stannite copper cadmium tin selenide, [001] axis strained by +4.5%, remaining dimensions unchanged by HSE06 hybrid DFT -> calculated lowest direct bandgap 0.635 eV, E_strain 11.64 meV atom⁻¹, uniaxial stress σ (positive in tension) 3.162 GPa; vs experiment: unstrained Cu2CdSnSe4 (stannite, I-42m): band gap = 0.9 eV (298 K)
lonsdaleite germanium, shear strain of +3% between the [0001] and [11-20] directions by B1WC (remark: doubtful: the gap is so narrow that the bands may be crossed or inverted) -> calculated lowest direct bandgap 0.113 eV
SrCaAuBi [F-43m] by HSE06 hybrid DFT -> calculated lowest direct bandgap 0.405 eV
yttrium indium gallium nitride (Y2In2GaN5) [#166], lattice parameters set to Sc2In2GaN5 values by HSE06 hybrid DFT -> calculated lowest direct bandgap 2.989 eV
barium aluminum selenide (Ba2Al2Se5) [#164] by DD-r2SCANH -> calculated lowest direct bandgap 3.264 eV
half-Heusler RhZrSb, (110) biaxial strain, ε∥ = +1.5%, ε⊥ = 0 by GLLB-SC -> calculated lowest direct bandgap 2.205 eV
scandium gallium aluminum nitride (Sc2GaAlN4) [#82] by WC -> calculated lowest direct bandgap 2.790 eV
Al4NP2As [#8], lattice parameters set to Ga4NP2As values by N12 -> calculated lowest direct bandgap 0.420 eV